crystal  space group  case  method  vacuum work function [eV]
RhNi4Al5 (110)  P4/mmm  6.1 Å thick  HSE06  4.82
CaSc4Ni5 (110)  P4/mmm  4.5 Å thick  LDA  3.13